Computed values

1. Hg2STe (space group R-3m), at 3 GPa: PW91 DOS within ~0.2 eV of EF 0.506 states/eV per atom, Fermi-surface average of vF 6.211 10⁵ m/s
2. In2NSb (space group Cm): GGA-PBEsol DOS within ~0.2 eV of EF 0.192 states/eV per atom
3. rock salt scandium(III) nitride (space group Fm-3m, no. 225): GGA-PBE DOS within ~0.2 eV of EF 0.020 states/eV per atom, polycrystalline shear modulus in the Voigt-Reuss-Hill approximation 159.0 GPa, Young's modulus (Voigt–Reuss–Hill average) 378.2 GPa, second-order elastic constant C11 398.1 GPa, second-order elastic constant C12 104.8 GPa, second-order elastic constant C44 167.9 GPa
4. Ru2Cl5Br (space group Amm2): rev-vdW-DF2 DOS within ~0.2 eV of EF 0.741 states/eV per atom
5. Al2CoMn (space group P4/mmm, no. 123), -2.4% equibiaxial strain in (110): GGA-PBEsol DOS within ~0.2 eV of EF 0.624 states/eV per atom, Fermi-surface average of vF 3.196 10⁵ m/s, spin polarization P close to the Fermi level -60.10 %, largest single-site spin moment (m_max) 1.490 Bohr magnetons, energy difference ΔE with respect to the unstrained lattice 12.63 meV atom⁻¹, direction-averaged in-plane stress σip (positive for tension) -7.349 GPa
6. ReWS2Se2 (space group P-6m2, no. 187), +2.25% equibiaxial strain in (0001): LDA DOS within ~0.2 eV of EF 0.622 states/eV per atom
7. Pt3PdSi4 (space group Pm), +1.5% uniaxial strain along [100], other dimensions held: RPBE+SOC DOS within ~0.2 eV of EF 0.246 states/eV per atom
8. ZrTaS4 (space group P-6m2, no. 187), in the TaMoS4 lattice: LDA DOS within ~0.2 eV of EF 0.442 states/eV per atom
9. Ga2Sc2Li (space group P4/mbm, no. 127), +1.2% equibiaxial strain in (100): r2SCAN+rVV10 DOS within ~0.2 eV of EF 0.689 states/eV per atom
10. PbAu2BaO4 (space group C2/m, no. 12), +1.5% biaxial strain parallel to (001), zero out-of-plane strain: GGA-PBE DOS within ~0.2 eV of EF 0.265 states/eV per atom, energy difference ΔE with respect to the unstrained lattice 4.450 meV atom⁻¹, direction-averaged in-plane stress σip (positive for tension) 2.166 GPa
11. Ta5W3 (space group P2/m, no. 10), strained +4.5% in shear between [001] and [010]: RPBE DOS within ~0.2 eV of EF 0.773 states/eV per atom
12. BaSrPb2O6 (space group P4/mmm): GGA-PBE (remark: doubtful) DOS within ~0.2 eV of EF 0.170 states/eV per atom
13. ReSSe (space group P63mc, no. 186): PBE+D3(BJ) DOS within ~0.2 eV of EF 0.725 states/eV per atom
14. In2TeO (space group R-3m, no. 166): r²SCAN DOS within ~0.2 eV of EF 0.287 states/eV per atom, Fermi-surface average of vF 5.272 10⁵ m/s
15. MoNbSe4 (space group P-6m2, no. 187), -2.4% equibiaxial strain in (0001): rev-vdW-DF2 DOS within ~0.2 eV of EF 0.498 states/eV per atom, energy difference ΔE with respect to the unstrained lattice 16.12 meV atom⁻¹, direction-averaged in-plane stress σip (positive for tension) -5.082 GPa
16. ordered Si0.5Ge0.25Sn0.25 (space group P-6m2, no. 187): GGA-PBEsol DOS within ~0.2 eV of EF 0.136 states/eV per atom
17. CuPbCs2Br6 (space group Fm-3m, no. 225): r2SCAN+rVV10 (remark: doubtful) DOS within ~0.2 eV of EF 0.225 states/eV per atom
18. hafnium disilicide (HfSi2) (space group Fddd, no. 70): r²SCAN DOS within ~0.2 eV of EF 0.286 states/eV per atom, melting temperature Tm 1649 K [experiment: HfSi2 (Cmcm): melting point = 1545 °C, or 1818 K]
19. AlNbO2Se2 (space group Cmmm): TPSS DOS within ~0.2 eV of EF 0.380 states/eV per atom
20. ordered Hf0.5Ti0.5N (space group Pmmn, no. 59), +1.5% equibiaxial strain in (001): GGA-PBE DOS within ~0.2 eV of EF 0.385 states/eV per atom, energy difference ΔE with respect to the unstrained lattice 7.962 meV atom⁻¹, direction-averaged in-plane stress σip (positive for tension) 7.775 GPa
21. η-AuSn4 (space group Ccce), +1.5% biaxial strain in the (010) plane, other dimensions held: LDA DOS within ~0.2 eV of EF 0.483 states/eV per atom
22. In3YTe4 (space group I422, no. 97): r2SCAN+rVV10 DOS within ~0.2 eV of EF 0.397 states/eV per atom
23. VTiGe2 (space group Pmm2, no. 25), strained +0.75% in shear between [001] and [010]: GGA-PBEsol DOS within ~0.2 eV of EF 0.669 states/eV per atom, Fermi-surface average of vF 3.908 10⁵ m/s
24. Co2Pd2GeSi3 (space group Pm): GGA-PBE DOS within ~0.2 eV of EF 0.316 states/eV per atom
25. ZrSi3C2Ge2 (space group R3m, no. 160): BLYP DOS within ~0.2 eV of EF 0.382 states/eV per atom
26. B2 ZnCu: GGA-PBE DOS within ~0.2 eV of EF 0.247 states/eV per atom
27. NiPtRu2 (space group P4/mmm, no. 123), in the Fe2PtNi lattice: GGA-PBE DOS within ~0.2 eV of EF 1.436 states/eV per atom, Fermi-surface average of vF 3.399 10⁵ m/s, largest single-site spin moment (m_max) 0.000 Bohr magnetons
28. TaTiCa2O6 (space group P4/mmm, no. 123), in the Sr2TiTaO6 lattice: GGA-PBEsol DOS within ~0.2 eV of EF 0.213 states/eV per atom
29. Sb2RuFeO6 (space group R3, no. 146): GGA-PBEsol DOS within ~0.2 eV of EF 0.627 states/eV per atom, spin polarization P close to the Fermi level 29.68 %, largest single-site spin moment (m_max) 3.326 Bohr magnetons
30. MoInCsS4 (space group F-43m, no. 216), in the CsLiMoS4 lattice: r²SCAN DOS within ~0.2 eV of EF 0.788 states/eV per atom
31. SiGe (space group P63/mmc): GGA-PBE DOS within ~0.2 eV of EF 0.368 states/eV per atom, Fermi-surface average of vF 11.31 10⁵ m/s, polycrystalline shear modulus in the Voigt-Reuss-Hill approximation 25.38 GPa, Young's modulus (Voigt–Reuss–Hill average) 68.03 GPa, energy difference ΔE with respect to the R-3m phase 326.7 meV atom⁻¹
32. CuLiAgS2 (space group I-4m2, no. 119): r²SCAN DOS within ~0.2 eV of EF 0.553 states/eV per atom